Calculated properties

| crystal | symmetry | method | ΔHf [eV atom⁻¹] |
|---|---|---|---|
| AgNpO4 | Pbcm | DFT (r2SCAN) | -2.0 |